Crystal & Space group & System & Theory & Minimum optical phonon frequency ω_min at the Γ point (imaginary modes negative) [cm⁻¹] \\
\hline
AgTlSe2 & P3m1, No. 156 & - & DFT-PBE & 25.68 \\
Sr2PdO3 & Immm, No. 71 & +1% uniaxial strain along [001] & DFT-r2SCAN & -107.5 \\